{"compound": "Ba9La2Ti12O36", "space_group": "P3m1", "system": "(10-10) surface", "method": "r2SCAN", "remark": "may be polar", "E_surf [J/m²]": 1.47}
{"compound": "Co-Ir-Al compound CoIrAl6", "space_group": "P-6m2", "system": "(11-20) surface, spin-restricted", "method": "r2SCAN", "E_surf [J/m²]": 1.40}
{"compound": "Pt5Al2O4 (platinum aluminum oxide)", "space_group": "P3m1", "system": "(01-13) surface", "method": "r2SCAN", "E_surf [J/m²]": 1.60}
{"compound": "L11 AgPt", "system": "(01-12) surface", "method": "r2SCAN", "E_surf [J/m²]": 1.30}